First-principles data

[r²SCAN] CaFe2O4-type BaGd2O4, neutral point defect V_Gd: ΔM_tot per vacancy = 6 μB
[r²SCAN] triclinic BiNbO4 (P-1), neutral point defect V_O: ΔM_tot per vacancy = 0.00 μB